First-principles data

According to MACE-MPA-0 (machine-learned potential), Al3S4 [C2/m] has a wavenumber of the lowest-lying optical phonon at the Brillouin zone centre (negative if imaginary) of 126.1 cm-1. At the MACE-MPA-0 (machine-learned potential) level, the Mo-Pd compound MoPd4 [I4/m] shows a wavenumber of the lowest-lying optical phonon at the Brillouin zone centre (negative if imaginary) of 103.8 cm-1. According to EAM (force field), the Co-Ag-Cu compound CoAgCu3 [R3m] has a wavenumber of the lowest-lying optical phonon at the Brillouin zone centre (negative if imaginary) of 42.90 cm-1. According to PET-MAD-S 1.6 (machine-learned potential), Ge5P8Zr [I-4] has a wavenumber of the lowest-lying optical phonon at the Brillouin zone centre (negative if imaginary) of -56.11 cm-1. At the r²SCAN level, AsCd2Cl [R3m] shows a wavenumber of the lowest-lying optical phonon at the Brillouin zone centre (negative if imaginary) of 28.71 cm-1. According to SevenNet-l3i5 (machine-learned potential), AsSSbTe2 [Imm2] has a wavenumber of the lowest-lying optical phonon at the Brillouin zone centre (negative if imaginary) of -137.2 cm-1. At the rVV10 level, C12H16NiO2S8 [P-1] (at a pressure of 4 GPa) shows a wavenumber of the lowest-lying optical phonon at the Brillouin zone centre (negative if imaginary) of 62.73 cm-1. At the PBEsol level, Rb3CoH6 (rubidium cobalt hydride) [Fm-3m] shows a wavenumber of the lowest-lying optical phonon at the Brillouin zone centre (negative if imaginary) of 81.50 cm-1, a strong-absorption edge at α = 10 × 10⁴ cm⁻¹ of 3.782 eV, a reflectivity at 589 nm of 12.41 %, an index of refraction n for 589 nm light of 2.088, an extinction coefficient at 589 nm of 0.002 and an index of refraction n for 193 nm light of 1.377.